Simulation summary

Within rVV10, Pd2Te2IBr3 (Pm) (remark: doubtful: the cell and its end members may not have kept one structure) is found to have an enthalpy of mixing ΔH_mix from the P21/m end members PdTeI2 and PdTeBr2 of 4.962 meV atom⁻¹.